First-principles data

With hybrid DFT (HSE06), we obtain for CaZn3O4 in P-4m2 a calculated bandgap energy of 2.71 eV.
With DFT (r2SCAN), we obtain for NbRuAl in P-6m2 a V/N of 15.5 A^3/atom.
With DFT (r2SCAN), we obtain for CaAgCuSi2 in I-4m2 (under an applied pressure of 4.5 GPa) a density of electronic states g(E) within roughly 0.2 eV on either side of the Fermi level of 0.258 states/eV per atom.
With hybrid DFT (HSE06), we obtain for BaNiSn3 in I4mm (+1% biaxial strain in the (001) plane) (remark: without LO-TO splitting) a maximum zone-center phonon frequency (no LO-TO splitting) of 185 cm-1.
With DFT (PBEsol), we obtain for BaTeSe2 in P4mm (-1% equibiaxial strain in (001)) an E(ε) − E(0) of 2.823 meV per atom and a ⟨σ_∥⟩ (tension positive) of -1.518 GPa.
With G0W0+BSE, we obtain for ordered Mg0.5Hg0.5O in R-3m (under an applied pressure of 4 GPa) a n_BSE(589 nm) of 2.537.
With hybrid DFT (HSE06), we obtain for TiRhPdAg in Pmmm (at the lattice parameters of ZrRhPdAg) a calculated bandgap energy of 0.00 eV.
With DFT (PBEsol), we obtain for La2Cu2I in P-6m2 an ab-plane electron-phonon resistivity at 300 K of 62.45 uOhm cm, an e-ph resistivity at 300 K (I ∥ c) of 264.8 uOhm cm, an electron-phonon coupling constant λ of 0.568 and an electron mean free path at 300 K of 2.744 nm.
Calculations on Pt2CuAl in Pmmm with MS-B86bl yield a formation energy from the elements of -0.74 eV atom⁻¹.
Calculations on L12 TiAl3 in Pm-3m (+0.5% biaxial strain in the (001) plane) with DFT (r2SCAN) yield a V/N of 15.6 A^3/atom.
With DFT (r2SCAN), we obtain for In5GaAs2Sb4 in C2 (+4.5% biaxial strain in the (001) plane) a length of lattice vector a of 14.84 angstrom, a unit cell dimension b of 6.611 angstrom, a c-axis lattice parameter of 8.797 angstrom, a mass per unit volume of 5.298 g cm⁻³, a mean nearest-neighbor separation of 2.708 angstrom and a shortest As nearest-neighbour distance of 2.562 angstrom.
Calculations on Ni2AgCuIn2 in P3m1 (-2% equibiaxial strain in (11-20)) with DFT-LDA yield a density of electronic states g(E) within roughly 0.2 eV on either side of the Fermi level of 0.452 states/eV per atom and a ⟨σ_∥⟩ (tension positive) of -4.614 GPa.
Calculations on Ca2Zn2SiAl in P-6m2 with hybrid DFT (HSE06) (remark: doubtful: it relaxed to a cell whose proportions differ from the given one's by over 8%) yield a calculated bandgap energy of 0.00 eV.
Calculations on BeZn2Se2Te in P3m1 with DFT (PBEsol) yield a V/N of 22.3 A^3/atom.
Calculations on rhombohedral BiAlO3 in R3c with DFT (r2SCAN) yield a lowest optical phonon frequency at Γ (imaginary shown as negative) of 76.86 cm-1, a relative permittivity ε_r (electronic contribution, averaged over directions) of 5.428, a n_avg (long-wavelength limit, mean over directions) of 2.330 and a birefringence n_∥ − n_⊥ relative to the optic axis of -0.062.
With rMS-RPBEl, we obtain for Nb4SiCN2 in Pmm2 a formation energy from the elements of -0.34 eV atom⁻¹.